Simulation summary

orthorhombic MgN2Si in Pna21, ε_biax = -0.8% in the (001) plane
functional: GGA-PBE
maximum first-shell Mg–neighbour separation r_max: 2.128 Å
lattice strain perpendicular to the (001) planes: 0.445 %

forsterite (Mg2SiO4) in Pnma, at 2.5 GPa
functional: r²SCAN
maximum first-shell Mg–neighbour separation r_max: 2.185 Å
relative volume variation: -1.795 %

MgO4SiZn in Imma, uniaxial [010] strain of -1.2%
functional: r²SCAN
maximum first-shell Mg–neighbour separation r_max: 2.074 Å
mean ε_trans: 0.344 %

Mg5O6Zn in C2/m, ε_biax = -1% in the (001) plane
functional: GGA-PBE
maximum first-shell Mg–neighbour separation r_max: 2.127 Å
lattice strain perpendicular to the (001) planes: 0.486 %

GeMgO3 in C2/m, ε_biax = +1% in the (001) plane
functional: GGA-PBEsol
maximum first-shell Mg–neighbour separation r_max: 2.171 Å
lattice strain perpendicular to the (001) planes: -0.403 %

CuMgZn in Imma
functional: LDA
maximum first-shell Mg–neighbour separation r_max: 3.047 Å

ordered Mg0.6Zn0.4S in Immm, uniaxial [010] strain of -3%
functional: GGA-PBEsol
maximum first-shell Mg–neighbour separation r_max: 2.614 Å
mean ε_trans: 0.788 %

MgS6Zn5 in Cm, P = 4 GPa
functional: GGA-PBE
maximum first-shell Mg–neighbour separation r_max: 2.406 Å
relative volume variation: -5.226 %

CaH4Mg in P21/m, ε_biax = -0.75% in the (010) plane
functional: GGA-PBE
maximum first-shell Mg–neighbour separation r_max: 2.175 Å
lattice strain perpendicular to the (010) planes: 0.449 %

γ-H2Mg in Pbcn, ε_biax = +1% in the (001) plane
functional: GGA-PBE
maximum first-shell Mg–neighbour separation r_max: 2.017 Å
lattice strain perpendicular to the (001) planes: -0.532 %

Mg2Cd in Cmcm, +2.4% uniaxial strain along [010]
functional: GGA-PBE
maximum first-shell Mg–neighbour separation r_max: 3.241 Å
mean ε_trans: -0.578 %

MgPb in Pmma, +2% uniaxial strain along [010]
functional: GGA-PBEsol
remark: doubtful
maximum first-shell Mg–neighbour separation r_max: 3.817 Å

AuCoMg in Amm2, P = 5 GPa
functional: GGA-PBE
maximum first-shell Mg–neighbour separation r_max: 3.055 Å
relative volume variation: -4.680 %

Li3Mg3Ag2 in Amm2, -1% biaxial strain in the (001) plane
functional: GGA-PBEsol
maximum first-shell Mg–neighbour separation r_max: 3.088 Å
lattice strain perpendicular to the (001) planes: 0.988 %

ordered Mg0.5Cd0.25Zn0.25O in C2/m, ε_biax = -2% in the (100) plane
functional: GGA-PBEsol
maximum first-shell Mg–neighbour separation r_max: 2.215 Å
lattice strain perpendicular to the (100) planes: 1.614 %

MgO2Sn in P21/m, uniaxial [010] strain of -0.5%
functional: GGA-PBEsol
maximum first-shell Mg–neighbour separation r_max: 2.023 Å
mean ε_trans: 0.102 %

Ge2MgSb4Sn in Cm, uniaxial [010] strain of -1.5%
functional: r²SCAN
maximum first-shell Mg–neighbour separation r_max: 3.448 Å
mean ε_trans: 0.214 %

ordered Mg0.25Zn0.75O in Cm, uniaxial [001] strain of +3%
functional: GGA-PBE
maximum first-shell Mg–neighbour separation r_max: 2.005 Å
mean ε_trans: -1.048 %

ordered Mg0.6Zn0.4O in C2/m, ε_biax = +1.6% in the (001) plane
functional: GGA-PBE
maximum first-shell Mg–neighbour separation r_max: 2.171 Å
lattice strain perpendicular to the (001) planes: -1.181 %

MgCuPCl in Pmm2, at 3 GPa
functional: GGA-PBE
maximum first-shell Mg–neighbour separation r_max: 2.450 Å
relative volume variation: -8.500 %

Cd2MgSTe2 in Imm2, ε_biax = +3% in the (100) plane
functional: GGA-PBE
maximum first-shell Mg–neighbour separation r_max: 2.847 Å
lattice strain perpendicular to the (100) planes: -2.358 %

AlMg in P2/m, uniaxial [001] strain of +0.5%
functional: GGA-PBEsol
maximum first-shell Mg–neighbour separation r_max: 3.514 Å
mean ε_trans: -0.135 %

MgRu6As2P2 in Amm2, +2% biaxial strain in the (001) plane
functional: GGA-PBE
maximum first-shell Mg–neighbour separation r_max: 3.039 Å
lattice strain perpendicular to the (001) planes: -1.844 %

MgO3Zn2 in Imm2, ε_biax = +2% in the (001) plane
functional: GGA-PBE
maximum first-shell Mg–neighbour separation r_max: 1.995 Å
lattice strain perpendicular to the (001) planes: -3.062 %

MgO7Zn6 in Imm2
functional: GGA-PBE
maximum first-shell Mg–neighbour separation r_max: 1.988 Å

ordered Mg0.125Zn0.875O in Pm, uniaxial [010] strain of +1.6%
functional: GGA-PBE
maximum first-shell Mg–neighbour separation r_max: 1.999 Å
mean ε_trans: -0.569 %

BaGaMg14 in Amm2, ε_biax = +1% in the (010) plane
functional: LDA
maximum first-shell Mg–neighbour separation r_max: 3.466 Å
lattice strain perpendicular to the (010) planes: -0.823 %

MgZn5O6 in C222, -1.5% uniaxial strain along [001]
functional: GGA-PBEsol
maximum first-shell Mg–neighbour separation r_max: 1.965 Å
mean ε_trans: 0.657 %

GeMgN4SiSn in Cm, ε_biax = -1% in the (001) plane
functional: r²SCAN
maximum first-shell Mg–neighbour separation r_max: 2.139 Å
lattice strain perpendicular to the (001) planes: 0.596 %

MgCdSn2Se4 in Cmmm, -0.8% uniaxial strain along [001]
functional: GGA-PBE
maximum first-shell Mg–neighbour separation r_max: 2.876 Å
mean ε_trans: 0.254 %

MgO8Ta2Zr in Cm, ε_biax = +2% in the (001) plane
functional: GGA-PBE
maximum first-shell Mg–neighbour separation r_max: 2.224 Å
lattice strain perpendicular to the (001) planes: -1.068 %

MgHg2ZnO4 in Pmmm, at 4 GPa
functional: r²SCAN
maximum first-shell Mg–neighbour separation r_max: 2.291 Å
relative volume variation: -2.476 %